Computed values

crystal  space group  system  functional  result
cubic rubidium hexaiodoplatinate  -  -3% biaxial strain parallel to (001)  r²SCAN  density 5.252 g/cm³; mean distance to the nearest neighbour 2.959 Å; shortest distance from Rb to its first shell of neighbours 3.908 Å; longest distance from Rb to its first shell of neighbours 4.023 Å; strain normal to the (001) plane 2.943 %
PbFe2TiO6  R3  -  GGA-PBEsol  density 6.867 g/cm³; mean distance to the nearest neighbour 1.982 Å; lattice constant a 5.256 Å; lattice constant c 14.03 Å; mean distance from the Pb site to its 9 nearest neighbours 2.662 Å